DFT results

A Ga atom (bonded to 4 O; 3.09 Å from the defect) at interstitial H (charge -1; as a hydroxyl; nearest metals Zn at 2.5 Å, In at 2.7 Å, Ga at 2.9 Å, In at 3.0 Å and In at 3.0 Å) in amorphous InGaZnO4 (cooled at 270 K/ps) was studied in LAK on r²SCAN geometries (remark: such values missed their lab check; a learned potential made the glass; it may ionize in a larger cell; metals trap two of the electrons, and in HSE06 such forms are almost never as stable as charge +1), where its gallium-71 quadrupolar coupling C_Q equals -18.3 MHz.